crystal & symmetry & system & theory & remark & result \\
\hline
Nb2WCrC2 & P4mm & neutral C interstitial, 24-atom cell & HISS+SOC & - & N(E) within ~0.4 eV of EF 0.361 states/eV per atom \\
YWN3 & Cmcm & (001) surface, 9.0 Å film & HSE & - & calculated band gap 2.49 eV \\
ZrTiS4 & P2/m & sheet, 1 layer & r²SCAN & - & valence band maximum below the vacuum level 6.40 eV \\
SnAu2 & I4/mmm & (101) facet, 10.2 Å film & r²SCAN & doubtful & work function φ 4.31 eV \\
MgHf2Pt4Zn & R-3m & - & PET-OMat-S (machine-learned potential) & - & heat of formation -0.94 eV/atom \\
Cu3Ni3Ti2 & R32 & (10-10) facet, 5.9 Å film & GGA-PBEsol & - & work function φ 4.42 eV \\
Bi2La3Te & P-3m1 & (11-20) facet, 6.9 Å film & HSE & - & work function φ 3.19 eV \\
CoUBa2O6 & Fm-3m & W replacing U, 1 in 4 & GGA-PBEsol & - & net spin magnetisation per cell 12 μB; largest atomic spin magnetic moment 2.416 μB \\